Computed values

the product complex of the gas-phase protolysis Ti(N(CH3)2)2Cl2 + N2H4 → Ti(N(CH3)2)(NH2NH)Cl2 + HN(CH3)2, singlet
functional: ωB97X-D3(BJ)
Ti-N bond length (bond that breaks during the reaction): 2.36 angstrom
Mayer bond order of the reaction's scissile Ti–N bond: 0.33
H-N bond length (bond that breaks during the reaction): 2.77 angstrom
Mayer bond order of the reaction's scissile H–N bond: 0.00
r(Ti–N) for the bond made in the reaction: 1.95 angstrom
titanium-nitrogen bond order from Mayer analysis for the bond that the reaction forms: 1.49

reactant complex of the gas-phase ligand exchange Ti(N(CH3)2)2Cl2 + BH3 → TiH(N(CH3)2)Cl2 + BH2N(CH3)2, singlet spin state
functional: ωB97X-D3(BJ)
Ti-N bond length (bond that breaks during the reaction): 1.84 angstrom
Mayer bond order of the reaction's scissile Ti–N bond: 1.17
B-H bond length (bond that breaks during the reaction): 1.25 angstrom
Mayer bond order of the reaction's scissile B–H bond: 0.66
r(Ti–H) for the bond made in the reaction: 1.93 angstrom
titanium-hydrogen bond order from Mayer analysis for the bond that the reaction forms: 0.26

the transition state of the gas-phase protolysis Ti(N(CH3)2)3Cp + HCOOH → Ti(N(CH3)2)2(HCOO)Cp + HN(CH3)2, singlet path, step 1 of 2
functional: ωB97X-D3(BJ)
Ti-N bond length (bond that breaks during the reaction): 2.05 angstrom
Mayer bond order of the reaction's scissile Ti–N bond: 0.71
H-O bond length (bond that breaks during the reaction): 1.15 angstrom
Mayer bond order of the reaction's scissile H–O bond: 0.65
r(Ti–O) for the bond made in the reaction: 3.69 angstrom
titanium-oxygen bond order from Mayer analysis for the bond that the reaction forms: 0.03

gas-phase ligand exchange Ti(N(CH3)2)3Cp + SiH2Cl2 → Ti(N(CH3)2)2CpCl + SiH2ClN(CH3)2
functional: ωB97X-D3(BJ)
bond length r(Ti–N) (reactant 1, reacting bond): 1.91 angstrom
Ti–N Mayer bond order in the first reactant (reacting bond): 1.00
Ti partial charge in the first reactant (Hirshfeld scheme): 0.44 e
Si–Cl bond length (reacting bond, second reactant): 2.04 angstrom
Mayer's bond order for the reacting silicon-chlorine bond in the second-listed reactant: 1.18
Hirshfeld (stockholder) charge of silicon in the second reactant: 0.35 e